Simulation summary

* anatase TiO₂:Mg,H (1 Mg replacing Ti, 2 interstitial H, 16-formula-unit cell), lowest-energy configuration found, zero stress, space group P1, axes of the ideal anatase cell with a ≤ b: r2SCAN+rVV10 (remark: not checked against measurements) lattice constant a 3.775 Å, lattice constant b 3.779 Å, lattice constant c 9.568 Å, volume per formula unit 34.12 Å³, largest deviation of a cell angle from 90° 0.2 degrees
* h-BN-like AlN with 41.7% Sc substitution on the cation sublattice, layers constrained to be planar, pinned to the wurtzite polymorph's (0001) surface mesh, biaxial in-plane strain of -1%, cation disorder from a single Al₂₈Sc₂₀N₄₈ SQS: r2SCAN (remark: not checked against measurements) lattice constant a 3.274 Å, lattice constant c 4.555 Å